DFT results

YKTe2 [R-3m]; derived from AMSET without the carriers' screening of phonons (r2SCAN's bands fitted to HSE06's, with spin-orbit coupling), and from the phonons' Boltzmann equation (r2SCAN+rVV10); ZT_max (n-type, T = 600 K, κph scaled from 300 K) 0.304